{"compound": "AlGa3Sb4O16", "space_group": "C2", "method": "DFT-HSE06", "theoretical Eg [eV]": 3.4}
{"compound": "CoPt2Zr", "space_group": "I4/mmm", "system": "(1 0 0) slab, d_slab = 7.8 Å", "method": "AM05", "density of states N(E) averaged over approximately EF ± 0.2 eV [states/eV per atom]": 0.979, "spin polarisation in the vicinity of the Fermi level [%]": -48.15, "largest local magnetic moment (spin contribution) [μ_B]": 1.843}